Calculated properties

2H-SnS₂ [No. 164], -1.2% [11̄00] uniaxial strain by PBE+D3(BJ) → volume 22.5 Å³ per atom
AuInSe₂ [No. 156] by PBE (remark: doubtful: it includes the strain energy of another functional's geometry) → formation energy -0.24 eV atom⁻¹
GaAl₂BP₄ [No. 6], biaxially strained by +1% in the (001) plane by PBE → volume 18.6 Å³ per atom
K₂TlIn [No. 216], -0.8% [110] uniaxial strain by PBE → volume 34.4 Å³ per atom
Ga₂AlAs₃ [No. 119] by AM05 → v_L (polycrystal) 5.133 km/s, shear sound speed (polycrystalline) 2.991 km/s, θ_D^el 348.0 K
cubic LaAlO₃, biaxially strained by -1% in the (001) plane by revPBE → calculated E_gap 3.35 eV [experiment: unstrained LaAlO3 (amorphous): band gap = 5.6 eV]
Ta₂VMn [No. 10], biaxially strained by -1% in the (001) plane by SCAN → calculated E_gap 0.00 eV
Mn₃Fe₂Ni₅ [No. 123], biaxially strained by +0.75% in the (001) plane by MEAM (force field) → volume 11.7 Å³ per atom
BaCuP [P63/mmc], at 1 GPa by PBEsol → calculated E_gap 0.00 eV
A15 V₃Ge by LDA → DOS within ~0.2 eV of E_F 1.521 states/eV per atom
LaSi₂TaO₈ [No. 119] by revPBE (remark: doubtful) → harmonic mean of the directional hole effective masses 1.574 m_e
S [No. 58] by HSE06@PBE → calculated E_gap 3.09 eV [experiment: S (Fddd): band gap = 2.65 eV (direct)]
tetragonal BiOI [No. 129], biaxially strained by +1.6% in the (001) plane by PBE+D3(BJ) → lowest optical phonon frequency at Γ (imaginary shown as negative) 42.00 1/cm, average ε_∞ 8.106, zero-frequency electronic refractive index (directional average) 2.847
CrVAs₂ [No. 164] by PBEsol → formation energy -0.30 eV atom⁻¹
ordered Zr₀.₅Hf₀.₅O₂ [No. 119] by PBEsol → c33 226.8 GPa, c44 22.25 GPa, Poisson's ratio from the Hill-averaged bulk and shear moduli 0.393, v_L (polycrystal) 6.136 km/s, shear sound speed (polycrystalline) 2.572 km/s, θ_D^el 359.4 K
ordered Zr₀.₇₅Hf₀.₂₅O₂ [No. 25], +0.75% [100] uniaxial strain by PBEsol → CBM effective mass 0.79 m_e